Computed values

At the r²SCAN+rVV10 level, Au (001)/SrSnO₃ (001) (orthorhombic perovskite structure) (remark: this method failed a lab check: a work of adhesion's change between two substrates) shows a work of separation of 1.13 J/m², a work of adhesion (at most twice the metal's surface energy) of 1.13 J/m² and a contact angle of 101 degrees.